Mg$_4$Pd$_3$In in P4/mmm, no. 123 by hybrid DFT (HSE06) → K$_0$ 79 GPa
Ta$_2$Mo$_4$RuIr in Pmmm, no. 47 by DFT (r2SCAN) → K$_0$ 275 GPa
ScTi$_4$In$_5$ in P4/mmm, no. 123 by DFT-PBEsol → K$_0$ 102 GPa
AgZnCdGaTe4 in Pm by DFT-PBEsol → K$_0$ 45 GPa
Sr$_4$Zn in I4/m, no. 87 by PET-MAD-S 1.6 (machine-learned potential) → K$_0$ 12 GPa
ZrSn2S2Se4 in C2/m by SevenNet-l3i5+D3(BJ) (machine-learned potential) → K$_0$ 28 GPa
Zn$_5$SeTe$_4$ in I-4m2, no. 119 by DFT-PBEsol → K$_0$ 53 GPa
Bi3Sb2S in C2/m by PET-OMat-S (machine-learned potential) → K$_0$ 57 GPa